First-principles data

[DFT (PBEsol)] Si(110) covered with adsorbed H, band of the Si-H stretch of SiH bonded to Ge and two Si (one mode per cell) at the reacting site after the step H* + H* → H2(g) (at two bonded surface atoms (Si-H and Ge-H)), simulation cell of 1.3 nm² (remark: not checked against measurements; the product may have lower forms): IR intensity per cell with the field normal to the surface = 8.6 km/mol
[DFT (PBEsol)] hydroxylated α-cristobalite SiO2(101) (single silanols, 4.9 OH/nm²), band of the Si-O stretch of OH bonded to Si (mixed with the bend of OH bonded to Si; motion of the slab's own bonds; 4 modes per cell) at the reacting site before the step O-H* + Si(nPr)(OMe)3 → O-Si(nPr)(OMe)2* + MeOH, simulation cell of 1.6 nm² (remark: not checked against measurements; rough, from few k-points): IR band intensity per simulation cell (sum over both field directions parallel to the surface) = 620 km/mol